Simulation summary

PBEsol gives Li3ZnScS4 in Pm, monoclinic a ΔE_f of -1.37 eV/atom.
PBE gives Au2CrO6 in C2/c, monoclinic a ΔE_f of -0.69 eV/atom.
r2SCAN+rVV10 predicts that silver antimony telluride in Fd-3m, cubic has a ΔE_f of -0.10 eV/atom. As measured, AgSbTe2 (Fm-3m) has a formation enthalpy of -44.5 kJ/mol (298 K, EMF).
r2SCAN+rVV10 gives NaAg2SbS4 in I222 a ΔE_f of -0.40 eV/atom.